First-principles data

[PBEsol] (111)-oriented Co2P surface [#225], no spin: specific surface energy = 2.24 J m⁻²
[r2SCAN] (310)-oriented Zr2GeN4 surface [#227]: specific surface energy = 1.38 J m⁻²
[r2SCAN] (101)-oriented Ta9Co8CuGa2Ge7 surface [#119], no spin (remark: may be polar): specific surface energy = 2.78 J m⁻²
[r2SCAN] Rb2CdZn4As4 [Cmcm], (010) surface: specific surface energy = 0.46 J m⁻²